* B2 CoFe (Pm-3m), Pt substituting for Fe, 1 in 16: DFT (PBEsol) lattice constant a 2.809 Å, mean distance from the doped site to its 8 nearest neighbours 2.532 Å, change in volume per atom 1.200 %